Q: What does ωB97M-V//ωB97X-D3(BJ) give for OH neutral loss (MgCl(OH)⁻ → MgCl⁻, gas phase) (remark: not checked against measurements)?
A: The dissociation energy at 0 K is 3.60 eV.

Q: What does PBEsol on HSE06 geometries give for the O_N-V_Ga complex in gallium nitride (charge 0, spin 1, about Cs symmetry, nucleus: Ga with 4 N at 1.92 to 1.95 Å, 1.92 Å from the atom with the most spin, mean of 2 alike, the lower in isotropic coupling's size of 2 such) (remark: the ground state is unsure)?
A: The quadrupole coupling eQVzz/h of ⁶⁹Ga is 10.2 MHz and the net spin on the atom (in its Voronoi cell) is -0.001 electrons.

Q: What does DFT-HSE06 give for single missing O atom in a stack of amorphous SiO2 between two Pt(111) electrodes (8.5 angstrom from the electrode's outer atomic plane at interface no. 1, inside non-crystalline SiO2, bonding partners 2 Si, 9.9×10¹³ per square centimetre) (remark: one site in one model; includes a wider rearrangement of the stack; run without spin; not checked against measurements)?
A: The formation energy at the electrode's Fermi level (against O2 molecules) is 5.37 eV, the scavenging energy to move this site's O into the electrode (negative if favourable) (between the electrode's inner atoms) is 6.05 eV and the energy to move this site's O to the nearer interface (negative if favourable) is 3.96 eV.

Task: estimate the PBEsol on r²SCAN geometries result for Mg_Al at the unstable stacking fault (USF) of the [001](110) slip system in ruthenium aluminide (Pm-3m) (remark: not checked against measurements; the straight path's top, though a path that relaxes sideways is lower).
Answer: segregation energy (on the site nearest the fault plane, negative if bound) -0.165 eV and segregation energy (on the lowest site near the fault, negative if bound) -0.169 eV

Q: What does RPBE at r²SCAN's lattice give for the Si_C-H_i complex in 4H-silicon carbide (4H polytype, charge state +1, point group Cs)?
A: The bond length H-Si (the shortest at the defect) is 1.497 Å.

Task: estimate the r²SCAN+rVV10 result for Gd-doped wurtzite GaN with Gd on 8.33% of cation sites (film orientation (0001), -1% biaxial strain, Ga44Gd4N48 simulation cell, one quasi-random structure).
Answer: mean Bader charge of Ga 1.66 e, mean Bader charge of Gd 1.90 e and mean Bader charge of N -1.68 e

Task: estimate the DFT-PBEsol result for B-doped wurtzite GaN with B on 4.17% of cation sites (fully relaxed Ga46B2N48 supercell, one special quasi-random structure) (remark: not checked against measurements).
Answer: static permittivity perpendicular to c (at fixed strain) 10.20 and static permittivity along c (at fixed strain) 11.25

Q: What does B2GP-PLYP-D3(BJ)//ωB97X-D3(BJ) give for the gas-phase ion-pair formation e⁻ + In(acac) → In⁺ + acac⁻ + e⁻ (acac: acetylacetonato) (remark: not checked against measurements)?
A: The thermochemical threshold energy at 0 K is 6.96 eV.

Q: What does RPBE//rev-vdW-DF2 give for Ti(N(CH3)2)Cl adsorbed on Si-terminated C54-TiSi2(111) (remark: the same calculation in rev-vdW-DF2 missed its lab check)?
A: The formation energy (against Ti(s), CH4(g), NH3(g), HCl(g) and H2(g)) is -0.13 eV.

Task: estimate the LAK on r²SCAN geometries result for an O atom (bonded to 1 In and 3 Zn; 2.71 Å from the defect) at an O vacancy holding two H (charge 0; as two H on metals; the missing O was bonded to 2 In, 1 Ga and 1 Zn; nearest metals Ga at 1.8 Å, In at 2.2 Å, In at 2.3 Å, Zn at 2.3 Å and In at 3.6 Å) in a-InGaZnO4 cooled at a rate of 270 × 10¹² K/s (remark: such values missed their lab check; a learned potential made the glass).
Answer: quadrupole coupling C_Q of ¹⁷O 2.86 MHz

Task: estimate the B2GP-PLYP-D3(BJ)//ωB97X-D3(BJ) result for the gas-phase dissociation GaMe3(NH3) → GaMe3 + NH3 (remark: not checked against measurements).
Answer: bond dissociation energy at 0 K 0.68 eV

Q: What does scalar-relativistic r²SCAN give for an isolated pair of neutral As and Nb atoms (lowest electronic state found, spin-unrestricted)?
A: The expectation value of S² (1.3 Å apart) is 6.01, the expectation value of S² (1.4 Å apart) is 6.01, the expectation value of S² (1.5 Å apart) is 6.02, the expectation value of S² (1.6 Å apart) is 2.01, the expectation value of S² (1.8 Å apart) is 2.02 and the expectation value of S² (2 Å apart) is 2.05.